Calculated properties

r2SCAN+rVV10 run on BeTe (110) covered by TaN (10-10) (P-62m) finished: shortest distance across = 1.65 Å, interface dipole = -1.10 eV
r2SCAN+rVV10 run on GaP (110) covered by InTe (111) (remark: this method failed a lab check: work of separation) finished: work of separation = 0.792 J/m²
r2SCAN+rVV10 run on WS2 (0001) covered by CaO2H2 (0001) finished: work of separation = 0.245 J/m², shortest distance across = 2.46 Å, interface dipole = -0.136 eV
HSE06 + SOC run on In0.375Ga0.625As0.125Sb0.875/In0.25Al0.75As0.3125Sb0.6875 on GaSb(001) finished: electron barrier from the first layer into the second = 0.623 eV, hole barrier from the first layer into the second = 0.495 eV, calculated first layer's gap = 0.300 eV, calculated second layer's gap = 1.42 eV
r2SCAN+rVV10 with HSE06 band edges run on LiBr (100)/hexagonal Si3N4 (10-10) finished: valence offset (film less substrate) = -1.17 eV, conduction offset (film less substrate) = -0.828 eV
r2SCAN+rVV10 with HSE06 band edges run on TiC (100) contact on HfSiO4 (110) (remark: this method failed a lab check: a barrier's change between two metals on one substrate) finished: electron barrier = 2.79 eV, hole barrier = 4.50 eV
hybrid DFT (HSE06) run on NaLaO2 (sodium lanthanum oxide) [I41/amd] finished: calculated band gap = 4.63 eV
HSE06 + SOC run on InGaN (In content 18.75%)/GaN heterojunction, strained to In0.1875Ga0.8125N (0001) finished: electron barrier from the first layer into the second = 0.427 eV, calculated first layer's gap = 2.38 eV, calculated second layer's gap = 2.93 eV
r2SCAN+rVV10 with HSE06 band edges run on rhombohedral GeTe (11-20)/Zn2SnO4 (010) [spinel (110)] finished: valence offset (film less substrate) = 2.88 eV, conduction offset (film less substrate) = 0.774 eV
r2SCAN+rVV10 run on rhombohedral LaAlO3 (10-11) covered by BeAl2O4 (100) finished: work of separation = 2.25 J/m², shortest distance across = 1.76 Å, interface dipole = 1.17 eV
DFT (r2SCAN) run on Sb/AlP (001) interface finished: interface energy = 0.920 J/m²
r2SCAN+rVV10 run on monoclinic MoO2 (100) covered by hexagonal La (0001), fit 3 finished: work of separation = 2.57 J/m², shortest distance across = 2.28 Å, contact potential = -0.894 eV
r2SCAN with HSE06 band edges run on V/InAs (001) interface (remark: this method failed a lab check: a barrier's change between two contacts on one III–V crystal; this method failed a lab check: a barrier's change between two nitrides or other such compounds on Si or Ge) finished: electron barrier = -0.376 eV, hole barrier = 0.625 eV
r2SCAN+rVV10 with HSE06 band edges run on AlN (11-20)/SeO2 (100) finished: valence offset (film less substrate) = 1.59 eV, conduction offset (film less substrate) = 2.21 eV
DFT (PBEsol) run on HfTi3O [Pm-3m], (111) surface finished: work function = 4.30 eV
DFT (r2SCAN) run on TiSi2 on SiGe(001) finished: interface energy = 1.57 J/m²
DFT (r2SCAN) run on WSi2 on Cd2SeTe(110) finished: interface energy = 1.93 J/m²
r2SCAN+rVV10 run on Re20Zn3Al7 [Cmmm] finished: work of adhesion to MgO(001) by r2SCAN+rVV10 = 2.82 J/m², wetting ratio with MgO(001) by r2SCAN+rVV10 = 0.49
r2SCAN+rVV10 with HSE06 band edges run on MoSe2 (0001)/NiPS3 (001) finished: valence offset (film less substrate) = 1.49 eV, conduction offset (film less substrate) = -0.104 eV
r2SCAN+rVV10 run on hexagonal GaN (11-20) covered by Tc (10-11) finished: shortest distance across = 1.99 Å, interface dipole = 0.428 eV
r2SCAN+rVV10 run on Rh (001)–YAlO3 (001) interface (remark: this method failed a lab check: a work of adhesion's change between two substrates) finished: work of separation = 1.68 J/m², work of adhesion (at most twice the metal's surface energy) = 1.68 J/m², contact angle = 117 degrees
r2SCAN+rVV10 with HSE06 band edges run on SnO2 (110)/SiC2N4 (110) finished: valence offset (film less substrate) = 0.556 eV, conduction offset (film less substrate) = -2.15 eV
r2SCAN+rVV10 run on La5P4Br [I4/m] finished: bulk modulus = 74 GPa
HSE06 + SOC run on GaN/AlGaN (Al content 56.25%) heterojunction, strained to AlN (0001) finished: electron barrier from the first layer into the second = 0.689 eV, calculated first layer's gap = 3.32 eV, calculated second layer's gap = 4.54 eV
r2SCAN+rVV10 run on GaSb (110) covered by HoRh (110) finished: shortest distance across = 2.49 Å, interface dipole = -0.684 eV
r2SCAN+rVV10 run on I4/mmm NbGa3(101) on Fm-3m CaO(100), fit 2 (remark: this method failed a lab check: work of separation) finished: work of separation = 0.832 J/m²
r2SCAN+rVV10 with HSE06 band edges run on Fm-3m NaCl(100) on R-3m Ca2AsI(10-14) finished: valence offset (film less substrate) = -4.00 eV, conduction offset (film less substrate) = 0.578 eV
r2SCAN+rVV10 run on SrS2 (112) covered by LiI (100), fit 3 finished: work of separation = 0.510 J/m², shortest distance across = 2.43 Å, interface dipole = 0.622 eV
r2SCAN+rVV10 run on RbHoSe2 (10-14) covered by cubic ZnS (110) finished: work of separation = 0.350 J/m², shortest distance across = 2.53 Å, interface dipole = 0.976 eV
r2SCAN+rVV10 run on SrO (100) covered by YNi2 (100) finished: shortest distance across = 2.09 Å, interface dipole = 3.07 eV
r2SCAN+rVV10 with HSE06 band edges run on AlN (10-10)/ZnO (10-10) finished: valence offset (film less substrate) = 0.128 eV, conduction offset (film less substrate) = 3.25 eV; vs measured: the interface of AlN with ZnO: valence band offset = 0.4 eV (in size, film, ZnO grown by plasma-enhanced MBE, XPS), conduction band offset = 3.29 eV (in size, XPS)
r2SCAN+rVV10 run on Cu (111) covered by LaCu2 (10-10), fit 2 finished: work of separation = 2.93 J/m², shortest distance across = 2.34 Å, contact potential = -1.17 eV